Simulation summary

Task: estimate the r2SCAN result for an O atom (bonded to 2 Ga and 2 Zn; 3.88 Å from the defect) at an O vacancy (charge +2; the missing O was bonded to 2 In and 2 Zn; nearest metals In at 2.4 Å, Zn at 2.4 Å, In at 2.4 Å, Zn at 2.5 Å and Zn at 3.2 Å) in amorphous InGaZnO4 (cooled at 270 K/ps) (remark: such values missed their lab check; a learned potential made the glass).
Answer: quadrupole coupling C_Q of ¹⁷O 2.70 MHz and field-gradient asymmetry η 0.41